DFT results

[r²SCAN+rVV10] amorphous SiO2 with 4.1 OH per nm², GeH4 adsorbed, 1.45 nm² cell (remark: one patch of a glass that a learned potential made; the reference surface relaxed to a lower form; the slab has a lower form): change in the cell's dipole moment on adsorption (positive if its positive end points outward) = -0.05 e Å, zero-point correction to the adsorption energy = 0.04 eV, harmonic entropy of adsorption (250 °C, 1 bar) = -116 J/(mol K)
[r²SCAN+rVV10] a-TiO2 slab with 4.1 surface OH per nm², H2 adsorbed on a full inhibitor layer of acetic acid (bound by AcOH + OH* → C2H3O2* + H2O; 4.1 per nm²), simulation cell cross-section 1.46 nm² (remark: one patch of a glass that a learned potential made): change in the cell's dipole moment on adsorption (positive if its positive end points outward) = -0.02 e Å, zero-point correction to the adsorption energy = 0.06 eV, harmonic entropy of adsorption (250 °C, 1 bar) = -75 J/(mol K)
[r²SCAN+rVV10] bare TiN(100), RuO4 adsorbed, 1.16 nm² cell (remark: the adsorbed molecule has a nearly broken bond): change in the cell's dipole moment on adsorption (positive if its positive end points outward) = -1.15 e Å, change in work function on adsorption = 1.76 eV, zero-point correction to the adsorption energy = 0.02 eV, harmonic entropy of adsorption (250 °C, 1 bar) = -180 J/(mol K)
[r²SCAN+rVV10] OH- and NH-terminated β-Si3N4(0001) (6.0 OH/nm², 6.0 NH/nm²), bis(cyclopentadienyl)dimethylhafnium adsorbed, simulation cell cross-section 1.50 nm² (remark: the slab has a lower form): change in the cell's dipole moment on adsorption (positive if its positive end points outward) = 0.76 e Å, zero-point correction to the adsorption energy = 0.04 eV, harmonic entropy of adsorption (250 °C, 1 bar) = -187 J/(mol K)
[r²SCAN+rVV10] amorphous WO3 with 4.1 OH per nm² (a model of tungsten's native oxide), carrying the product of Mo(CO)6 → Mo(CO)5* + CO, H2 adsorbed, simulation cell cross-section 1.46 nm² (remark: one patch of a glass that a learned potential made; the precursor's own reaction is doubtful): change in the cell's dipole moment on adsorption (positive if its positive end points outward) = 0.00 e Å, zero-point correction to the adsorption energy = 0.05 eV, harmonic entropy of adsorption (250 °C, 1 bar) = -73 J/(mol K)
[r²SCAN+rVV10] Si(100)-(2×1), with one H on each dimer atom, PH3 adsorbed, 1.18 nm² cell: change in the cell's dipole moment on adsorption (positive if its positive end points outward) = 0.09 e Å, zero-point correction to the adsorption energy = 0.04 eV, harmonic entropy of adsorption (250 °C, 1 bar) = -114 J/(mol K)
[r²SCAN+rVV10] wz-CoO(0001) with 5.7 bridging OH nm⁻², as a model of the native oxide on cobalt, 3-hexyne adsorbed, simulation cell cross-section 1.40 nm²: change in the cell's dipole moment on adsorption (positive if its positive end points outward) = 0.14 e Å, zero-point correction to the adsorption energy = 0.01 eV, harmonic entropy of adsorption (250 °C, 1 bar) = -164 J/(mol K)
[r²SCAN+rVV10] pristine Mo(110), C6H6 adsorbed, simulation cell cross-section 1.12 nm²: change in the cell's dipole moment on adsorption (positive if its positive end points outward) = 0.43 e Å, change in work function on adsorption = -0.73 eV, zero-point correction to the adsorption energy = -0.11 eV, harmonic entropy of adsorption (250 °C, 1 bar) = -172 J/(mol K)